Ti₂NbP₂ (P4/mbm) / r2SCAN (remark: metallic, and in good metals electrons carry most of the heat) / K/μ: 1.77 / longitudinal sound velocity vL: 7.16 km/s / sound velocity vT (shear mode): 4.07 km/s / average sound velocity: 4.52 km/s / Debye temperature θD: 549 K / κph,min: 1.4 W/(m·K)
SrNi2RhGa4 (R-3m) / r2SCAN / number of electrons in occupied 3d states per Ni atom: 8.9 / centroid of the occupied Ni 3d PDOS (EF = 0): -1.92 eV / number of electrons in occupied 4d states per Rh atom: 8.4 / centroid of the occupied Rh 4d PDOS (EF = 0): -3.04 eV / number of electrons in occupied 4s states per Ga atom: 1.2 / centroid of the occupied Ga 4s PDOS (EF = 0): -6.65 eV
Tl₃BiI₄Br₂ (C2) / r²SCAN+rVV10 shifted to the HSE06 gap / n (λ = 589 nm, E at 25° to c): 2.50 / principal refractive index at 589 nm (44° from a): 2.54 / RI at 589 nm (along b): 2.61
CsAgLaBr₆ (C2) / r²SCAN+rVV10 / density-of-states mass of conduction electrons: 11 m0 / CB effective density of states at room temperature: 9.7e+20 cm⁻³ / separation between the lowest conduction band and the next one of the same spin: 3.14 eV / hole mass: 23 m0 / hole density-of-states effective mass: 11 m0 / effective DOS Nv (T = 300 K): 9e+20 cm⁻³
EuMn₄Al₈ (I4/mmm) / r2SCAN / volume: 16.0 Å^3/atom
Mo₂O₂(PO₄)(P₂O₇) (P2₁/c) / r²SCAN+U / opposite-spin valence band edge below the VBM: 1.50 eV / opposite-spin CBM relative to the overall CBM: 0.03 eV
Rb₂Re₃Se₆ (C2/c) / r²SCAN+rVV10 / mh* (∥ b): 0.61 m0 / effective mass of holes along c*: 2.9 m0 / hole mass along the a-axis: 14 m0
LaCo₂Al₂B (P4/mmm) / r2SCAN / volume: 15.3 Å^3/atom
Ba₃AsCl₃ (Pm3̄m) / r²SCAN+rVV10 shifted to the HSE06 gap / 589 nm absorption coefficient due to k-conserving transitions: 10 per μm / theoretical maximum power conversion efficiency of a 0.5 μm thick solar cell from direct absorption: 29.9 %
La2MnVS6 (P21/c) / r2SCAN / site-projected magnetic moment of Mn: 3.82 Bohr magnetons / site-projected magnetic moment of V: 1.62 Bohr magnetons
CaCl₂·2H₂O (Pbcn) / r2SCAN / band gap Eg neglecting spin-orbit coupling (r2SCAN): 6.08 eV
K₃Ca₂TaO₆ (C2/m) / r²SCAN shifted to the HSE06 gap / absorption threshold for vertical transitions at α = 1 μm⁻¹: 5.97 eV / theoretical absorption onset relative to the band gap: 0.31 eV / absorption threshold for vertical transitions at α = 10 μm⁻¹: 6.08 eV / 589 nm absorption coefficient due to k-conserving transitions: 0.00 per μm / theoretical maximum power conversion efficiency of a 0.5 μm thick solar cell from direct absorption: 0.0 %
Sc₂ZrCu (P4/mmm) / r2SCAN / reflectance (λ = 450 nm): 53 % / reflectance (λ = 550 nm): 56 % / reflectance (λ = 633 nm): 53 % / reflectance (λ = 650 nm): 54 %
Ba₅Rh₂O₉ (P321) / r2SCAN / D(EF): 0.40 per eV per atom
Mg₁₆Al₁₂P (R3m) / r2SCAN / Al-3p N(EF) per eV per Al atom: 0.33 / P-3p N(EF) per eV per P atom: 0.59
Hf₂InN (P6₃/mmc) / r2SCAN / average interband contribution to Im(ε) in the 800–2500 nm range: 24
PbBeSi₂O₆ (C2/c) / r2SCAN / density-of-states mass of conduction electrons: 1.3 m0 / CB effective density of states at room temperature: 3.9e+19 cm⁻³ / gap to the next-higher conduction band: 0.87 eV / hole mass: 4.6 m0 / hole density-of-states effective mass: 6.7 m0 / effective DOS Nv (T = 300 K): 4.4e+20 cm⁻³
CsNa₃(NO₃)₄ (R32) / HSE06 / theoretical energy gap: 4.81 eV
Sr₃Ga₄Sn₂ (C2/m) / r2SCAN / optical absorption per unit volume of a small spherical particle in water between 400 and 700 nm: 12 μm²/μm³ / optical absorption per unit volume of a small spherical particle in water between 700 and 1350 nm: 5.8 μm²/μm³
AgAu₃Al₂ (C2/m) / r2SCAN / average Ag Bader charge: 0.01 e / average Au Bader charge: -1.21 e / average Al Bader charge: 1.81 e
Sr₂ZnSnN (P2₁/m) / r²SCAN+rVV10 / D(EF): 0.41 per eV per atom
MgPtO₂ (Cmmm) / r2SCAN / theoretical energy gap including spin-orbit interaction: 0.00 eV
Sr₂Ru₅Ga₉ (I4/mmm) / r2SCAN / absorptive part of the interband relative permittivity at 0.5 eV: 30 / absorptive part of the interband relative permittivity at 0.75 eV: 29 / absorptive part of the interband relative permittivity at 1 eV: 23 / absorptive part of the interband relative permittivity at 1.25 eV: 22 / absorptive part of the interband relative permittivity at 1.5 eV: 24 / absorptive part of the interband relative permittivity at 2 eV: 21
Ta₆Mo (I4/mmm) / r2SCAN / average Ta Bader charge: 0.10 e / average Mo Bader charge: -0.59 e